Calculated properties

6-fold site of α-AlF3(01-12), reaction Al(CH3COO)* + 2 F* → Al vacancy + AlF2(CH3COO)(g) at a top Al atom (originally bonded to 6 F), surface area of 1.92 nm² per cell; r2SCAN+rVV10 (remark: not checked against measurements); energy required for desorption of the etch product 6.52 eV
LaF3 surface with (0001) orientation, reaction La(PEt3)* + 3 F* → La vacancy + LaF3(PEt3)(g) at a top La atom (originally bonded to 9 F), surface area of 1.33 nm² per cell; r2SCAN+rVV10 (remark: not checked against measurements); energy required for desorption of the etch product 6.44 eV
fluorinated m-HfO2(-111), F areal density 18.3 × 10¹⁴ cm⁻², reaction Hf(acac)* + 3 F* → Hf vacancy + HfF3(acac)(g) at a top Hf atom (originally bonded to 6 F; already out on the surface, 6.3 Å from its lattice site), 1.31 nm² cell of a rebuilt version of the surface; r2SCAN+rVV10 (remark: not checked against measurements; the surface has many rebuilt forms, and lower ones may exist; the surface is metastable, as it has a lower form); energy required for desorption of the etch product 3.36 eV
ZnF2 (110) with one ZnF2 unit added, reaction Zn(PMe3)* + 2 F* → ZnF2(PMe3)(g) at the added Zn atom (originally bonded to 5 F), surface area of 1.65 nm² per cell; r2SCAN+rVV10 (remark: not checked against measurements; a state may be metastable); energy required for desorption of the etch product 3.43 eV
fluorinated anatase TiO2(101) at 10.3 F/nm², reaction TiI2* + 2 F* → Ti vacancy + TiF2I2(g) at a top Ti atom (originally bonded to 4 O and 2 F), surface area of 1.16 nm² per cell; RPBE//r2SCAN+rVV10 (remark: not checked against measurements; a state may be metastable); energy required for desorption of the etch product 0.43 eV
(110)-oriented α-PdCl2, reaction Pd(DME)* + 2 Cl* → Pd vacancy + PdCl2(DME)(g) (DME = 1,2-dimethoxyethane) at a top Pd atom (originally bonded to 4 Cl), surface area of 1.55 nm² per cell; HSE06-D3(BJ)//r2SCAN+rVV10 (remark: not checked against measurements; a state may be metastable); energy required for desorption of the etch product 3.32 eV